According to DFT (r2SCAN), Sb on the P site in Ga2AlN2P (space group P6_3mc) (substituted fraction x = 1/6) has a lattice parameter a of 3.384 Å, a cell parameter along the c axis of 16.93 Å, an average bond length at the dopant site (4 nearest neighbors) of 2.474 Å and a volume change per atom of 2.453 %. At the hybrid DFT (HSE06) level, ZnSnP2 (space group Fdd2) shows a lattice parameter a of 8.014 Å, a b lattice parameter of 8.016 Å, a cell parameter along the c axis of 11.34 Å, a density of 4.487 g cm⁻³, an average nearest-neighbor distance ⟨dNN⟩ of 2.427 Å and a mean bond length at the Sn site for 4-fold coordination of 2.513 Å. Measurements on ZnSnP2 (chalcopyrite, I-42d) find a density of 4.52 g/cm³ (298 K, X-ray). At the DFT (r2SCAN) level, Cs2Ca2AsSb (space group P4mm) shows a lattice parameter a of 5.316 Å, a cell parameter along the c axis of 8.602 Å, a density of 3.706 g cm⁻³, an average nearest-neighbor distance ⟨dNN⟩ of 3.319 Å and a mean bond length at the As site for 4-fold coordination of 3.003 Å. According to DFT (r2SCAN), Sb on the Si site (next to 8 Mo and 2 P) in Mo10Si5P (space group I422) (substituted fraction x = 1/15) has a lattice parameter a of 9.655 Å, a cell parameter along the c axis of 4.925 Å, an average bond length at the dopant site (10 nearest neighbors) of 2.670 Å and a volume change per atom of 1.594 %. At the DFT (r2SCAN) level, As on the S site (next to 3 Sn) in HfSn3S6Se2 (space group C2/m) (substituted fraction x = 1/12) shows a lattice parameter a of 12.89 Å, a b lattice parameter of 7.652 Å, a cell parameter along the c axis of 7.368 Å, an average bond length at the dopant site (3 nearest neighbors) of 2.691 Å and a volume change per atom of 1.577 %. At the DFT (r2SCAN) level, HfPd5Cu2 (space group C2/m) shows a lattice parameter a of 5.724 Å, a b lattice parameter of 5.724 Å and a cell parameter along the c axis of 7.649 Å. At the HSE06+D3 level, Al on the Ga site in GaS (space group R-3m) (Al doping level: 25%) shows a lattice parameter a of 3.584 Å, a cell parameter along the c axis of 23.80 Å, an average bond length at the dopant site (4 nearest neighbors) of 2.355 Å and a volume change per atom of -0.156 %. At the DFT (r2SCAN) level, Cu on the Zn site in ordered Mg2.5Zn0.5Ag (space group Pbam) (substituted fraction x = 1/4) shows a lattice parameter a of 5.856 Å, a b lattice parameter of 11.16 Å, a cell parameter along the c axis of 4.582 Å, an average bond length at the dopant site (8 nearest neighbors) of 2.749 Å and a volume change per atom of -0.700 %. At the DFT (r2SCAN) level, Ga on the Zn site (site 4 of 4) in Cd3Zn4Te7 (space group R3m) (Ga doping level: 25%) shows a lattice parameter a of 4.521 Å, a cell parameter along the c axis of 76.24 Å, an average bond length at the dopant site (4 nearest neighbors) of 2.712 Å and a volume change per atom of 2.464 %. At the DFT (r2SCAN) level, Se substituting for Mo in cubic perovskite BaMoO3 (space group Pm-3m) (25% Se) (remark: doubtful: the cell's symmetry or starting geometry may have kept it from a lower structure) shows a lattice parameter a of 4.056 Å, an average bond length at the dopant site (6 nearest neighbors) of 2.030 Å and a volume change per atom of 1.265 %. At the DFT-PBEsol level, Re on the Nb site in KNbO3 (space group Pm) (substituted fraction x = 1/6) shows a lattice parameter a of 3.973 Å, a b lattice parameter of 3.965 Å, a cell parameter along the c axis of 3.972 Å, an average bond length at the dopant site (6 nearest neighbors) of 1.923 Å and a volume change per atom of -2.367 %. According to DFT (r2SCAN), HfTi3C2As2 (space group P3m1) has a lattice parameter a of 3.279 Å, a cell parameter along the c axis of 11.97 Å, a density of 7.389 g cm⁻³, an average nearest-neighbor distance ⟨dNN⟩ of 2.312 Å and a minimum nearest-neighbour distance of 2.201 Å. At the DFT (r2SCAN) level, Ge on the Mn site in Cu3Au-type MnPt3 (substituted fraction x = 1/8) shows a lattice parameter a of 3.913 Å, an average bond length at the dopant site (12 nearest neighbors) of 2.772 Å and a volume change per atom of 0.298 %. At the DFT-PBEsol level, Ru2IrCo2 (space group R3m) shows a lattice parameter a of 2.621 Å and a cell parameter along the c axis of 31.32 Å. According to DFT (r2SCAN), Ge substituting for In in La2Sc2In2O (space group I4/mmm) (1 in 10) has a lattice parameter a of 4.525 Å, a cell parameter along the c axis of 16.80 Å, an average bond length at the dopant site (9 nearest neighbors) of 3.152 Å and a volume change per atom of -1.308 %. According to DFT (r2SCAN), Ni on the Cr site in CrPt2Pd (space group P4/mmm) (substituted fraction x = 1/8) has a lattice parameter a of 3.894 Å, a cell parameter along the c axis of 3.877 Å, an average bond length at the dopant site (12 nearest neighbors) of 2.734 Å and a volume change per atom of -0.262 %. At the DFT (r2SCAN) level, LaOsGe3 (space group I4mm) shows a lattice parameter a of 4.452 Å, a cell parameter along the c axis of 10.18 Å, a density of 9.007 g cm⁻³, an average nearest-neighbor distance ⟨dNN⟩ of 2.575 Å and a minimum nearest-neighbour distance of 2.369 Å. At the DFT (r2SCAN) level, Cl on the S site (site 5 of 8) in ordered Cd0.75Zn0.25S (space group P3m1) (substituted fraction x = 1/24) shows a lattice parameter a of 4.090 Å, a cell parameter along the c axis of 26.82 Å, an average bond length at the dopant site (4 nearest neighbors) of 2.712 Å and a volume change per atom of 1.568 %. At the DFT (r2SCAN) level, HgZn7SeTe7 (space group Pm) shows a lattice parameter a of 7.478 Å, a b lattice parameter of 4.315 Å and a cell parameter along the c axis of 14.20 Å. According to DFT (r2SCAN), TaCo2Al (space group Fm-3m) has a lattice parameter a of 5.921 Å. When it is measured, a = 5.93 Å (L2_1). According to DFT (r2SCAN), RuCo2Cu (space group P4/mmm) has a lattice parameter a of 3.622 Å and a cell parameter along the c axis of 3.698 Å. According to DFT (r2SCAN), Sr2Au3Ag (space group Cm) has a lattice parameter a of 11.15 Å, a b lattice parameter of 4.761 Å and a cell parameter along the c axis of 7.592 Å. At the DFT (r2SCAN) level, N on the P site (site 3 of 5) in In6Al2P5As3 (space group P1) (substituted fraction x = 1/10) shows a lattice parameter a of 4.104 Å, a b lattice parameter of 7.113 Å, a cell parameter along the c axis of 14.24 Å, an average bond length at the dopant site (4 nearest neighbors) of 2.231 Å and a volume change per atom of -3.047 %. At the DFT (r2SCAN) level, Zr substituting for Sr in Ba4SrCa3 (space group P4/mmm) (1 in 4) shows a lattice parameter a of 6.765 Å, a cell parameter along the c axis of 9.416 Å, an average bond length at the dopant site (8 nearest neighbors) of 3.861 Å and a volume change per atom of -3.990 %.